First-principles data

Q: What does PBEsol+DMFT give for the Ni₈V(110) surface in I4/mmm (10.4 Å thin film)?
A: The largest lasting moment of a d shell in the paramagnet is 0.281 μB, the largest instantaneous moment of a d shell is 1.888 μB and the mass enhancement of the quasiparticles is 1.922.